Simulation summary

When Sr₂LaIn (Fm3̄m) is calculated with PET-MAD-S 1.6 (machine-learned potential) (remark: doubtful: the cell and its end members may not have kept one structure), the enthalpy of mixing ΔH_mix from the Fm3̄m end members Sr₃In and La₃In is 174.4 meV/atom.